Calculated properties

At the DFT-PBEsol level, Au5 Cr1 (Cmmm) (-2.25% biaxial strain parallel to (001), zero out-of-plane strain) shows an electronic DOS in a window of about ±0.4 eV centered on the Fermi energy of 0.411 states/eV per atom, a highest Γ-point phonon frequency of the simulation cell of 213.5 1/cm, a maximum local spin moment of 3.589 Bohr magnetons, an E_strain of 19.12 meV atom⁻¹ and a mean in-plane normal stress in the tension-positive convention of -8.820 GPa. At the rev-vdW-DF2 level, Al5 Mo1 Ti2 (Pmm2) shows a computed band gap of 0.00 eV. At the HSE06+BSE level, F8 Sn2 Zr1 (C2/m) (biaxially strained by -1.2% in the (001) plane) shows a binding energy E_bind of the lowest momentum-direct exciton of 0.937 eV, an optical gap (lowest bright exciton) of 4.195 eV and a real part of the complex refractive index at 589 nm with excitonic effects of 1.898. According to DFT-r2SCAN, O6 S1 Sb2 (C2/c) has a static relative permittivity of 11.6. According to DFT-r2SCAN, Li6Br2ICl3 (P1) has a static relative permittivity of 4.8. At the DFT-HSE06 level, Ni1 Si2 V2 (Immm) (remark: without LO-TO splitting) shows a top zone-centre optical mode of 557 1/cm. According to DFT-PBEsol, FePdCu2 (P4mm) (+1% uniaxial strain along [100]) has a lowest zone-centre optic mode frequency (negative when imaginary) of 123.8 1/cm. According to MACE-MPA-0 (machine-learned potential), Ag3 O4 Sb1 (P4̄3n) has a G_VRH of 8.38 GPa, an E_Hill of 24.21 GPa, a stiffness matrix element C11 of 93.82 GPa, a stiffness matrix element C12 of 61.60 GPa, a stiffness matrix element C44 of 5.24 GPa and a highest Γ-point phonon frequency of the simulation cell of 599.9 1/cm. According to SCAN+rVV10, K2Li4LaAcAs4 (C2/m) (remark: doubtful: it includes the strain energy of another functional's geometry) has a KLi₂AcAs₂–KLi₂LaAs₂ mixing energy (P3̄m1 endmembers as reference) of 2.670 meV atom⁻¹. According to SOGGA, Ca3N2 (P-3m1) (-2.4% biaxial strain in the (10-10) plane) has an E_strain of 2.860 meV atom⁻¹ and a mean in-plane normal stress in the tension-positive convention of -1.016 GPa. According to HSE12, Cd1 Mg1 O4 V1 (Cm) has a magnetization M of 0.14 μB/atom. At the PET-OMat-S (machine-learned potential) level, MgIr2Sn2 (P-3m1) (-0.75% biaxial strain in the (11-20) plane) (remark: without LO-TO splitting) shows a top zone-centre optical mode of 293 1/cm.